[DFT-r2SCAN] Ni₁₃Ho₄C₄ in Cmmm: C_abs/V of a small sphere in water (400–700 nm) = 18 μm²/μm³, C_abs/V of a small sphere in water (700–1350 nm) = 5.7 μm²/μm³
[DFT-r2SCAN] NpRb₂Cl₈ in C2/m, Mössbauer signal from 237Np nuclei: Np isomer shift δ (vs. NpAl₂) = -5 mm/s
[r²SCAN+rVV10 shifted to the HSE06 gap] TaCuPS₅ in P1̄: refractive index for 589 nm light polarised at an angle of 13° to the b-axis = 2.68, refractive index approximately perpendicular to (001) at a wavelength of 589 nm = 3.02, index of refraction at 589 nm along a principal axis tilted 4° from a = 3.09
[DFT-r2SCAN] Sn₃InMg₄Ba₂ in P4̄m2: interband contribution to ε_2 at 3 eV = 18, interband contribution to ε_2 at 5 eV = 4.3
[DFT-r2SCAN] HfBiCa₂O₆ in R3: total magnetic moment per atom = 0.00 μB per atom
[r²SCAN+rVV10] patronite VS₄ in C2/c: average QTAIM atomic volume of V = 8.8 Å³, average QTAIM atomic volume of S = 24.1 Å³
[r²SCAN+rVV10] La8Sb3Te4S in R-3m: Bader partial charge averaged over La sites = 1.54 e, Bader partial charge averaged over Sb sites = -1.72 e, Bader partial charge averaged over Te sites = -1.40 e, Bader partial charge averaged over S sites = -1.58 e
[r²SCAN+rVV10] Ba2N2S in C2/c: average QTAIM atomic volume of Ba = 26.7 Å³, average QTAIM atomic volume of N = 16.2 Å³, average QTAIM atomic volume of S = 35.1 Å³
[DFT-r2SCAN] Be₂YRbF₈ in C2/m: electron effective mass m* = 0.71 mₑ
[r²SCAN+rVV10 shifted to the HSE06 gap] C₂₃H₁₅BrO in P2₁: energy at which direct absorption first reaches 1 per micrometre = 3.17 eV, theoretical onset–gap separation (E_onset − E_gap) = 0.09 eV, energy at which direct absorption first reaches 10 per micrometre = 3.31 eV, coefficient of direct absorption for 589 nm light = 0.00 per μm, ideal solar conversion efficiency of a 0.5 micron thick PV cell without phonon-assisted absorption = 2.9 %
[DFT-r2SCAN] Zn₅Cu₂NbTi₂ in P4/mbm: shortest Ti–Cu bond length = 2.43 Å, shortest Cu–Zn bond length = 2.45 Å, first-neighbor distance r(Zn–Zn) = 2.50 Å, shortest Nb–Zn bond length = 2.74 Å
[r²SCAN+rVV10] C₆H₉IS₃ in P1̄: formation energy from the elements = 0.04 eV per atom
[DFT-r2SCAN] Fe₄YSb₂ in P4₂/mnm: DOS(E_F) (with SOC) = 0.55 per eV per atom
[DFT-r2SCAN] Cr₄WSc in F4̄3m: formation energy from the elements = 0.24 eV per atom
[DFT-r2SCAN] Ga₂Mg₂Ba in I4/mmm: formation energy from the elements = -0.39 eV per atom
[r²SCAN+rVV10] AuBa₆As₂P in P2₁/c: barium 5p occupation number per atom = 6.0, Ba 5p-band center vs. VBM (occupied states) = -14.26 eV, gold 5d occupation number per atom = 9.8, Au 5d-band center vs. VBM (occupied states) = -4.80 eV, arsenic 4s occupation number per atom = 1.8, As 4s-band center vs. VBM (occupied states) = -9.82 eV